Calculated properties

* fluorinated α-phase Al2O3(0001) with 10.2 F per square nanometre, ligand transfer F* + B(CH3)3 → CH3* + BF(CH3)2, which hands CH3 to a top Al atom (originally bonded to 2 O and 2 F), 1.37 nm² supercell: HSE06-D3(BJ)//r2SCAN+rVV10 (remark: r2SCAN+rVV10 missed its lab check on barriers; a more strongly bound state lies off this path; the starting site has a lower form) overall energy barrier, desorption included (largest energy rise from any state to any later state) 0.36 eV
* α-cristobalite SiO2(101) surface with 4.9 single silanol groups per nm², band of the O-H stretch of OH bonded to Ru (one mode per cell) at the reacting site after the step O-Ru(C5H5)* + H2O → O-Ru(OH)* + CpH (earlier: RuCp2 binds at O-H and loses Cp as CpH), 1.6 nm² surface cell: PBEsol (remark: such values missed their lab check in r2SCAN+rVV10; the product may have lower forms) harm. freq. 3615 cm⁻¹
* single Cr atom adsorbed on monolayer 1T-PtSe2: PBEsol (remark: the same calculation in r2SCAN+rVV10 missed its lab check on barriers; a closer site of lower spin may have been missed) minimum activation energy for surface diffusion by hopping 0.331 eV
* reaction Al(CH3)2Cl* → Al(CH3)Cl* + CH3* on Al/Ni-terminated NiAl(110) precovered with 3.0 (EtCp) per nm², supercell area of 1.64 nm²: r2SCAN+rVV10//rev-vdW-DF2 (remark: the same calculation in rev-vdW-DF2 missed its lab check on clean surfaces' barriers) E_TS relative to the gas-phase reactant 0.47 eV
* clean (001)-oriented C54 TiSi2 surface, C atom (bonded to 2 C and 2 Co) of intact adsorbed dicobalt hexacarbonyl tert-butylacetylene, at a coverage of 0.64/nm²: RPBE ΔSCF on r2SCAN+rVV10 geometries (remark: its lab check passed, but had no case like this; the thin slab distorts; the surface is metastable, as it has a lower form; partly dissociated, with a bond stretched by over 18%) C 1s core-level binding energy relative to E_F (calibrated against one experimental peak) 283.65 eV
* amorphous In-Ga-Zn oxide (In:Ga:Zn = 1:2:1), Ga atom (bonded to 4 O; 3.44 Å from the defect) at an O vacancy holding one H (charge -1; as H on metal; the missing O was bonded to 1 In and 2 Ga; nearest metals Ga at 1.7 Å, Ga at 2.1 Å, Ga at 2.5 Å, In at 3.2 Å and In at 3.4 Å): r2SCAN (remark: not checked against measurements; a learned potential made the glass; metals trap two of the electrons, and in HSE06 such forms are almost never as stable as charge +1; includes a lasting rearrangement of the glass; without the cell's charged background, about 0.2 eV higher per unit of positive charge; with the core hole its sign may differ) initial-state ΔBE(Ga 1s) vs. the Ga mean in the defect-free film 0.18 eV, initial-state chemical shift of the Ga 1s XPS binding energy from the same atom's defect-free value -0.07 eV
* Cu (copper) [Fm-3m, #225], Co_Cu + H_i defect complex, 108-atom host supercell: r2SCAN d(Co–H) in the lowest-energy structure found 1.82 Å
* 2H-stacked MoTe2 (P63/mmc) in which ruthenium substitutes for 4.17% of the molybdenum atoms (impurity density 5.4×10²⁰ cm⁻³), bulk layered, fixed cell of the undoped crystal (r2SCAN+rVV10), periodic neutral dopants, C2v site, SOC excluded: TASK on r2SCAN+rVV10 geometries (remark: not checked against measurements; another form is close in energy, and other methods may prefer it) theoretical mean position of the second-lowest impurity band in the band gap with respect to the valence band top 1.02 eV, theoretical lowest energy of the second-lowest impurity band in the forbidden gap, measured from the valence-band maximum 0.94 eV, theoretical upper band edge of the 2nd-lowest gap impurity band above the VB edge 1.07 eV, filling fraction of the second-lowest in-gap impurity band 0.0 %, Ru-projected weight of the second-lowest impurity band within the bandgap 21 %, fraction on the neighbours of Ru of the second-lowest impurity band in the gap 12 %
* otherwise clean InN(10-10), reaction SiH3* → SiH2* + H* (decomposition of an adsorbed fragment; the group's H moves to a surface N atom that is two bonds from its site, and its Si atom bonds to a surface In atom that is three or more bonds from its site) at two bonded surface atoms (In-H and N-SiH3), 1.61 nm² cell: HSE06-D3(BJ)//r2SCAN+rVV10 (remark: not checked against measurements; its electronic state is in doubt) reaction energy into the product at the optimal site identified -0.67 eV
* O vacancy near the interface of Hf0.5Zr0.5O2/SiO2 on the Si(001) substrate, 4.6 Å into the amorphous Hf0.5Zr0.5O2 from interface 2, the first interface of SiO2 with Hf0.5Zr0.5O2, at a site bonded to 2 Hf + 1 Zr, Fermi level at the VBM of Si, against O2 molecules: HISS (remark: one site in one model; a nearby site is lower; a lower state of another sort isn't counted; not checked against measurements) defect formation energy E_f for q = 0 6.39 eV
* Mg_B-doped cubic BN (F-43m) at 1.56% B-site occupancy (1.3×10^21 cm^-3), regularly spaced neutral dopants, constrained to the pristine r2SCAN cell: r2SCAN (remark: not checked against measurements) average linear lattice strain if the cell were allowed to relax 0.446 %, doping-induced linear strain coefficient β (ε = βN) 3.36 Å3, theoretical bandgap variation arising from impurity-induced lattice strain alone -0.018 eV
* clean AlSb(110), reaction H2S(g) → SH* + H* (dissociative adsorption; SH goes to the Al atom and H to the Sb atom) at two bonded surface atoms (bare Al and bare Sb), 1.61 nm² cell: transition-state theory on RPBE//r2SCAN+rVV10 (remark: r2SCAN+rVV10 missed its lab check on barriers) log10 of the rate in s⁻¹ per unoccupied site for gas-phase reactant at 1 Torr crossing the barrier at 400 °C 0.1, log10 of the rate in s⁻¹ per unoccupied site for gas-phase reactant at 1 Torr crossing the barrier at 550 °C 0.6, log10 of the rate in s⁻¹ per unoccupied site for gas-phase reactant at 1 Torr crossing the barrier at 700 °C 0.9, log10 of the rate constant in s⁻¹ from the adsorbed state at 400 °C 8.0, log10 of the rate constant in s⁻¹ from the adsorbed state at 550 °C 8.9, log10 of the rate constant in s⁻¹ from the adsorbed state at 700 °C 9.6